First-principles data

Formula	System	Theory	Remark	Smallest interatomic distance between non-bonded adsorbate Cl and surface H atoms [Å]	Maximum adsorption-induced Si–Cl bond length change [Å]
Si(nPr)Cl3 adsorbed on amorphous Si3N4 with 4.3 NH2 and 4.3 NH per nm²	coverage 0.86 per nm², intact	r²SCAN+rVV10	one small patch, and a learned potential made the glass; the surface is metastable, as it has a lower form	2.66	0.013